We ran PET-OMat-S (machine-learned potential) on a neutral Se vacancy (VSe) (site 2 of 2) in ordered CdS0.5Se0.5 (space group #2) (36-atom supercell, referenced to the pure elements) and found that its formation energy is 1.46 eV.
We ran DFT (r2SCAN) on a neutral Se-on-Cd antisite (SeCd) (site 5 of 6) in ordered CdSe0.875Te0.125 (space group #6) (32-atom supercell, referenced to the pure elements) and found that its formation energy is 3.14 eV.
We ran PET-OMAD-S (machine-learned potential) on a neutral Ta-on-Hf antisite (TaHf) (site 1 of 2) in Hf3TaSe8 (space group #164) (36-atom supercell, referenced to the pure elements) (remark: doubtful: it includes the strain energy of another functional's geometry) and found that its formation energy is 1.82 eV.
We ran hybrid DFT (HSE06) on a neutral Te-on-Hg antisite (TeHg) in CsNaHgTe2 (space group #119) (45-atom supercell, referenced to the pure elements) (remark: doubtful: it includes the strain energy of another functional's geometry) and found that its formation energy is 1.23 eV.
When a neutral Sb-on-Rh antisite (SbRh) (site 2 of 3) in Sr2Rh4Sn3Sb (space group #115) (30-atom supercell, referenced to the pure elements) is calculated with hybrid DFT (HSE06) (remark: doubtful: it includes the strain energy of another functional's geometry), the formation energy is 1.47 eV.
When a neutral Zn-on-Co antisite (ZnCo) in YCo2Zn10 (space group #12) (26-atom supercell, referenced to the pure elements) is calculated with SOGGA (remark: doubtful: it includes the strain energy of another functional's geometry), the formation energy is -0.26 eV.
We ran r2SCAN-L on a neutral Pt vacancy (site 2 of 5) in Y3TaPt12 (space group P4/mmm) (32-atom cell, from the pure elements) (remark: doubtful: it includes the strain energy of another functional's geometry) and found that its formation energy is 1.63 eV.
When a neutral C vacancy (Vac(C)) (site 1 of 3) in Hf4VC5 (space group #166) (30-atom supercell, referenced to the pure elements) is calculated with DFT (PBEsol), the formation energy is 0.90 eV.